Simulation summary

With DFT-r2SCAN, we obtain for delafossite AgAlO2 [R-3m, no. 166] a mean on site force constant (Ag) of 160 N/m, a mean on site force constant (Al) of 307 N/m and a mean on site force constant (O) of 258 N/m. Calculations on Cl7 Se1 Ti3 [P3, no. 143] with r²SCAN+U+rVV10 yield a mean on site force constant (Ti) of 161 N/m, a mean on site force constant (Se) of 139 N/m and a mean on site force constant (Cl) of 87 N/m. Calculations on Hf2Ni [I4/mcm] with DFT-r2SCAN yield a mean on site force constant (Hf) of 119 N/m and a mean on site force constant (Ni) of 108 N/m. Calculations on Ag1 Ga1 Ge1 O4 [I-4, no. 82] with DFT-r2SCAN yield a mean on site force constant (Ag) of 53 N/m, a mean on site force constant (Ga) of 369 N/m, a mean on site force constant (Ge) of 584 N/m and a mean on site force constant (O) of 269 N/m. With r²SCAN+rVV10, we obtain for lanthanum rhodium telluride (LaRhTe) [F-43m, no. 216] a mean on site force constant (La) of 136 N/m, a mean on site force constant (Rh) of 43 N/m and a mean on site force constant (Te) of 107 N/m. Calculations on anticotunnite Rb2S with r²SCAN+rVV10 yield a mean on site force constant (Rb) of 32 N/m and a mean on site force constant (S) of 47 N/m. With r²SCAN+rVV10, we obtain for lanthanum silver gallium selenide (La2AgGaSe5) [Cmc21, no. 36] a mean on site force constant (Ag) of 36 N/m, a mean on site force constant (La) of 99 N/m, a mean on site force constant (Ga) of 140 N/m and a mean on site force constant (Se) of 99 N/m. Calculations on BiGeTe3 [C2/m] with r²SCAN+rVV10 yield a mean on site force constant (Bi) of 67 N/m, a mean on site force constant (Ge) of 48 N/m and a mean on site force constant (Te) of 69 N/m. Calculations on iron silicide (Fe5Si) [P-3m1, no. 164] with DFT-r2SCAN yield a mean on site force constant (Fe) of 188 N/m and a mean on site force constant (Si) of 126 N/m. Calculations on As1 O5 Sb1 [P212121, no. 19] with DFT-r2SCAN yield a mean on site force constant (Sb) of 604 N/m, a mean on site force constant (As) of 767 N/m and a mean on site force constant (O) of 287 N/m. With DFT-r2SCAN, we obtain for Al1 Ba1 N5 O3 Si4 [Cmc21, no. 36] a mean on site force constant (Ba) of 68 N/m, a mean on site force constant (Al) of 445 N/m, a mean on site force constant (Si) of 621 N/m, a mean on site force constant (O) of 319 N/m and a mean on site force constant (N) of 435 N/m. Calculations on F5 H8 N1 [I41/a, no. 88] with r²SCAN+rVV10 yield a mean on site force constant (N) of 1083 N/m, a mean on site force constant (H) of 243 N/m and a mean on site force constant (F) of 219 N/m. With r²SCAN+rVV10, we obtain for MnHfSe4 [P2/m] a mean on site force constant (Mn) of 144 N/m, a mean on site force constant (Hf) of 141 N/m and a mean on site force constant (Se) of 113 N/m. Calculations on silver zinc aluminum sulfide (AgZn2AlS4) [I-42m, no. 121] with DFT-r2SCAN yield a mean on site force constant (Ag) of 56 N/m, a mean on site force constant (Zn) of 101 N/m, a mean on site force constant (Al) of 209 N/m and a mean on site force constant (S) of 156 N/m. Calculations on bismuth indium oxide (BiInO4) [P2/c, no. 13] with DFT-r2SCAN yield a mean on site force constant (Bi) of 421 N/m, a mean on site force constant (In) of 241 N/m and a mean on site force constant (O) of 188 N/m. With r²SCAN+rVV10, we obtain for pentahydrite (MgSO4·5H2O) a mean on site force constant (Mg) of 184 N/m, a mean on site force constant (H) of 268 N/m, a mean on site force constant (S) of 1259 N/m and a mean on site force constant (O) of 483 N/m. Calculations on rhombohedral FeF3 [R-3c] with r²SCAN+U yield a mean on site force constant (Fe) of 328 N/m and a mean on site force constant (F) of 130 N/m. With DFT-r2SCAN, we obtain for L21 Fe2NbAl a mean on site force constant (Fe) of 215 N/m, a mean on site force constant (Nb) of 280 N/m and a mean on site force constant (Al) of 184 N/m. With r²SCAN+rVV10, we obtain for Sb1 Sc3 Te2 [Immm, no. 71] a mean on site force constant (Sc) of 77 N/m, a mean on site force constant (Sb) of 141 N/m and a mean on site force constant (Te) of 107 N/m. With DFT-r2SCAN, we obtain for Sr2BiScO6 [P21/c] a mean on site force constant (Sr) of 107 N/m, a mean on site force constant (Bi) of 502 N/m, a mean on site force constant (Sc) of 235 N/m and a mean on site force constant (O) of 158 N/m. Calculations on zinc iridium tantalum oxide (ZnIrTaO6) [P42nm, no. 102] with DFT-r2SCAN yield a mean on site force constant (Zn) of 130 N/m, a mean on site force constant (Ir) of 684 N/m, a mean on site force constant (Ta) of 350 N/m and a mean on site force constant (O) of 227 N/m. Calculations on nickel platinum oxide (NiPtO3) [R-3, no. 148] with r²SCAN+U yield a mean on site force constant (Ni) of 188 N/m, a mean on site force constant (Pt) of 686 N/m and a mean on site force constant (O) of 255 N/m. With DFT-r2SCAN, we obtain for strontium manganese sulfide (Sr2MnS3) [Pnma, no. 62] a mean on site force constant (Sr) of 74 N/m, a mean on site force constant (Mn) of 122 N/m and a mean on site force constant (S) of 95 N/m. With DFT-r2SCAN, we obtain for PbTm2S4 [Pnma] a mean on site force constant (Pb) of 39 N/m, a mean on site force constant (Tm) of 136 N/m and a mean on site force constant (S) of 101 N/m. With r²SCAN+U, we obtain for Fe1 Ga2 O12 P3 [C2, no. 5] a mean on site force constant (Fe) of 365 N/m, a mean on site force constant (Ga) of 393 N/m, a mean on site force constant (P) of 1019 N/m and a mean on site force constant (O) of 376 N/m. Calculations on cesium titanium chloride (CsTi2Cl7) [P21/m, no. 11] with r²SCAN+U+rVV10 yield a mean on site force constant (Cs) of 24 N/m, a mean on site force constant (Ti) of 192 N/m and a mean on site force constant (Cl) of 82 N/m. With DFT-r2SCAN, we obtain for zinc rhodium fluoride (ZnRhF6) [P-31c, no. 163] a mean on site force constant (Zn) of 150 N/m, a mean on site force constant (Rh) of 726 N/m and a mean on site force constant (F) of 131 N/m. With DFT-r2SCAN, we obtain for In2 O6 Te1 [Pnnm, no. 58] a mean on site force constant (In) of 259 N/m, a mean on site force constant (Te) of 743 N/m and a mean on site force constant (O) of 233 N/m. With r²SCAN+rVV10, we obtain for strontium bromide (SrBr2) [Pnma, no. 62] a mean on site force constant (Sr) of 72 N/m and a mean on site force constant (Br) of 48 N/m. With r²SCAN+rVV10, we obtain for ordered Sr0.5Ca0.5Te2 [P4/nbm, no. 125] a mean on site force constant (Sr) of 62 N/m, a mean on site force constant (Ca) of 54 N/m and a mean on site force constant (Te) of 80 N/m. With DFT-r2SCAN, we obtain for copper manganese gallium selenide (CuMnGaSe3) [Cm, no. 8] a mean on site force constant (Cu) of 63 N/m, a mean on site force constant (Mn) of 102 N/m, a mean on site force constant (Ga) of 144 N/m and a mean on site force constant (Se) of 134 N/m. With DFT-r2SCAN, we obtain for strontium gold nitride (Sr2AuN) [R-3m, no. 166] a mean on site force constant (Sr) of 95 N/m, a mean on site force constant (Au) of 29 N/m and a mean on site force constant (N) of 84 N/m.